First-principles data

## Si-terminated tetragonal MoSi2(112) surface with one Si atom at 0.5 Å depth replaced by Sn
r²SCAN+rVV10 on rescaled rev-vdW-DF2 geometries results
remark: the same calculation in rev-vdW-DF2 missed its lab check on pure metals
impurity formation energy E_form for Sn in place of Si, relative to the elemental solids α-Sn and Si: 0.19 eV
energy of segregation from the corresponding site 4.4 Å deep to this site (negative if favorable): -1.70 eV

## decomposition of surface-bound N2H4 to 2 surface-bound NH2 fragments on the Ni(111) facet
rev-vdW-DF2 results
remark: this method missed its lab check
activation energy from the adsorbed reactant: 0.54 eV
TS energy vs. gas-phase reactant: -0.75 eV

## diamond cubic Si, C at an interstitial site, net charge: +1, unpaired electrons: 1, free-carrier scattering omitted
HSE06 (partly with r²SCAN force constants) + T-matrix and Boltzmann transport results
remark: the same calculation in r2SCAN missed its lab check on dopants that give free carriers; leaves out scattering by the defect's spin or reorientation; from a small supercell, whose images affect the defect strongly
n_defect for a 10% reduction in κ_L at 300 K: 4.3e+18 cm^-3
n_defect for a 50% reduction in κ_L at 300 K: 8e+19 cm^-3

## an O vacancy in amorphous In-Ga-Zn oxide (In:Ga:Zn = 3:1:1)
HSE06 (relaxed in HSE06) + transition-state theory with r²SCAN prefactors results
remark: a learned potential made the glass; not checked against measurements
sample-to-sample σ of the diffusion activation energy E_a(D), charge +2, temperature range 100–400 °C: 0.36 eV

## Hf0.5Zr0.5O2/SiO2 on Si(001), O atom (bonded to 2 Si at 1.60 Å with an angle of 158°; 3.0 Å into the amorphous SiO2 from the SiO2/Hf0.5Zr0.5O2 interface nearest the channel's upper face) in a stack
HSE06 ΔSCF results
remark: atoms' shifts narrowly missed their lab check; one small model of the interface
O 1s core-level shift (CLS) from the average BE inside the amorphous SiO2 covering the channel's upper face: -0.07 eV

## aqueous-phase scission of the silicon–nitrogen bond in Si(NH2)3-NHSi(CH3)3 (a molecular model for SiCN) by the OH⁻ ion, plus 3 explicit H2O, etchant conc. 1 M, proceeding associatively
LC-ωPBE-D3(BJ)/SMD//B3LYP-D4 results
remark: this method missed its lab check; in ωB97M-V/SMD it lies below a neighboring minimum, so is no barrier from that side
ΔG(TS3, Si–N cleavage) vs. separated reactants at 25 °C: 53.6 kJ/mol

## aqueous cleavage of the Si-O bond of SiH(SiH3)2-OH (a cluster model of silicon) by HF2⁻, plus 3 explicit H2O, etchant conc. 1 M, proceeding associatively
DLPNO-CCSD(T)/CBS//B3LYP-D4 plus ωB97M-V/SMD solvation results
remark: this method missed its lab check
activation free energy at 25 °C (largest rise from the reactants or any earlier minimum): 63.8 kJ/mol
base-10 logarithm of the per-bond Eyring rate in s⁻¹ at 25 °C and an etchant concentration of 1 mol L⁻¹: 1.6

## initially bare Mo(100), after adsorbing 10.1 F per nm², 0.79 nm² cell
r²SCAN+rVV10 results
remark: r2SCAN+rVV10's magnetism here may be an artefact
Q_Bader (mean, before modification) of surface Mo that ends up bonded to 2 added F: -0.10 e
q_Mo from Bader analysis, averaged over surface Mo with 2 bonded added F, after modification: 0.65 e
pre-modification average Mo–Mo back-bond distance (bonds that remain unbroken) at surface Mo sites that bind 2 added F: 2.713 Å
d_bb(Mo–Mo), mean over intact back bonds, after modification, surface Mo bonded to 2 added F: 2.845 Å

## Ir(acac) adsorbed on Ir(111), acac: acetylacetonate
rev-vdW-DF2 results
nearest-neighbour distance from adsorbate Ir to surface Ir: 2.42 Å
shortest C-Ir distance (adsorbate C, surface Ir): 2.15 Å
shortest O-Ir distance (adsorbate O, surface Ir): 2.12 Å
d_Ir–C of the adsorbed species: 2.10 Å
longest C–C bond in the adsorbed species: 1.54 Å
d_Ir–O of the adsorbed species: 1.98 Å

## In–O bond cleavage in In(OH)2(H2O)-OIn(OH)2(H2O) (a cluster model of In2O3) by HBr in aqueous solution, 3 extra explicit H2O, [preassociated etchant] = 1 M, via initial coordination of the entering group to the metal
PBE0-D3(BJ)/SMD//B3LYP-D4 results
remark: this method missed its lab check; a structure keeps a stray imaginary mode; the metal has fewer neighbors than in many solids, so may react far more easily than its film; the metal may hold too few waters; ωB97M-V's barriers on metals are below measured ones; forms with a further bridge, which can be much lower, were left out
activation free energy at 25 °C (largest rise from the reactants or any earlier minimum): 27.5 kJ/mol
log10 of the Eyring rate constant per bond (s⁻¹) at 25 °C and 1 M preassociated etchant: 8.0

## bare C54-TiSi2(001), surface Ti atom (bonded to 8 Si, and to F of the adsorbate; 0.1 Å above the adsorbate-free surface's top heavy atom) beside intact adsorbed WF6, coverage 0.64 per nm²
r²SCAN on r²SCAN+rVV10 geometries results
remark: the thin slab distorts; the surface is metastable, as it has a lower form; at best metastable, as a reacted form is lower
Bader charge on Ti in the ground state: 1.44 e
final-state Bader charge of Ti, including the core-hole charge: 1.04 e

## in-plane O divacancy in free-standing monolayer SnO
dielectric-dependent range-separated hybrid r²SCAN results
remark: such values missed their lab check
E(0/1+) - E_VBM: 2.34 eV
E_CBM - E(0/1+): 3.28 eV
absolute (+1/0) transition level (vacuum level = 0): -4.71 eV
E(1−/0) - E_VBM: 3.58 eV
E_CBM - E(1−/0): 2.04 eV
absolute (0/-1) transition level (vacuum level = 0): -3.48 eV

## aqueous [ZrCl(OH)2(H2O)3]⁺, octahedral, singlet
ωB97M-V/SMD//B3LYP-D4 with 12 explicit outer waters results
combined IAO charge of all outer-sphere H2O molecules: 0.43 e

## the reaction BBB* → B2* + B* on Co/Si-terminated CoSi(100)
rev-vdW-DF2 results
remark: not checked against measurements; the surface itself rearranges; an adsorbed atom has sunk below the surface
reaction energy at infinite separation of the adsorbed species: 0.31 eV

## Ru (space group P63/mmc), free-standing 0.68 nm thick (11-20) film, 5 atomic layers
r2SCAN results
remark: not checked against measurements; magnetic here, unlike the bulk, perhaps spuriously
energy per atom relative to the bulk crystal at 0 K: 0.880 eV per atom
energy relative to bulk, normalised to the nominal surface area (T = 0 K): 3.52 J/m²

## subsurface C migration toward the (100) surface of Rh, absorbed C (up to 2.15 Å deep) to adsorbed, each in its lowest-energy site, 1.7 atoms/nm²
r²SCAN+rVV10 on rescaled rev-vdW-DF2 geometries results
overall barrier height excluding zero-point energy: 0.48 eV

## bare a-Al2O3, RuO4 adsorbed, 1.11 nm² surface unit cell
HSE06-D3(BJ)//r²SCAN+rVV10 results
remark: not checked against measurements; one patch of a glass that a learned potential made
E_ads of the molecule (negative = bound): -1.43 eV

## bare copper(111), reaction HfCp(NMe2)3 → C11H22HfN3* + H* (by C-H scission; HfCp(NMe2)3 = (cyclopentadienyl)tris(dimethylamido)hafnium) at a full inhibitor layer of ethanethiol (bound by EtSH → C2H5S* + ½ H2; 6.1 per nm²), less one molecule per cell,, 1.48 nm² surface unit cell
r²SCAN+rVV10 results
remark: not checked against measurements; a product has no bond to the surface, and might desorb; the inhibitors move aside, over an unknown barrier
final-state energy with products adsorbed, relative to reactants at infinite separation: 0.26 eV

## GaSb-I, Ga-site Mn
r²SCAN+rVV10 results
d_min(Mn–Sb), q = 0: 2.65 Å
displacement of Mn from the lattice site in charge state 0: 0.09 Å
d_min(Mn–Sb), q = -1: 2.65 Å
displacement of Mn from the lattice site in charge state -1: 0.10 Å

## the Si vacancy on Si/Ti-terminated Mn5Si3-type Ti5Si3(0001), ideal cut, lowest-energy termination
PBEsol results
remark: not checked against measurements; uses lower magnetic states in which it wasn't relaxed
effective formation energy (stoichiometric bulk reference, 300 °C): 0.50 eV

## gas-phase reaction Mn(acac)2 → Mn(acac) + acac, acac: acetylacetonato
PBE0-D3(BJ) results
remark: not checked against measurements
bond strength as the dissociation enthalpy at T = 298 K: 431.8 kJ/mol
ΔS(298 K, 1 bar) for the reaction: 204 J/(mol K)

## gaseous GeMe3(iPr), name: isopropyltrimethylgermane
ωB97X-D3(BJ) results
charge on the Ge atom from Hirshfeld population analysis (HPA): 0.39 e
Hirshfeld charge on each CH3 ligand: -0.10 e
Hirshfeld charge on the isopropyl group: -0.09 e

## a (001) superlattice of perovskite SrTiO3 and BaZrO3, 3 and 1 cation planes in turn, stress-free, space group Pc, pseudocubic axes a ≤ b
PBEsol results
remark: the same calculation in PBEsol on the r2SCAN+rVV10 structure missed its lab check
electronic dielectric constant along a: 5.46
high-frequency relative permittivity ε_∞ in the b direction: 5.46
high-frequency dielectric constant along c: 5.72

## NiSi (space group Pnma, No. 62), N interstitial migration, fastest diffusion direction [100], 1 bar N2, dilute limit assumed, compound formation neglected
RPBE + harmonic transition-state theory on rescaled r²SCAN geometries and vibrations results
remark: not checked against measurements; one hop wasn't confirmed by a DFT saddle, so a barrier may be higher; reaching this path from the most stable site may cost more
common logarithm of the permeability coefficient in atoms per metre per second at 100 °C: -22.6
common logarithm of the permeability coefficient in atoms per metre per second at 400 °C: -4.9
common logarithm of the permeability coefficient in atoms per metre per second at 800 °C: 3.4